formula, symmetry, case, functional, result
ordered HfS0.5Se1.5, P21/m, "sheet, 2-layer stack", TASK, electron affinity (EA) 4.58 eV
mercury gallium selenide HgGa2Se2, C2/m, "(010) facet, 3.7 Å thick", TM, electron affinity (EA) 3.75 eV
tantalum niobium vanadium nitride TaNbVN3, P3m1, "C_{N} center (next to 3 Nb and 3 Ta), 16.7% C doping", revTPSS, density of states N(E) averaged over approximately E_F ± 0.4 eV 0.326 states/eV per atom
Pb4SnS5, C2/m, "neutral Pb vacancy (site 1 of 2), 30-atom cell, from the pure elements", rVV10, ΔE_f 1.92 eV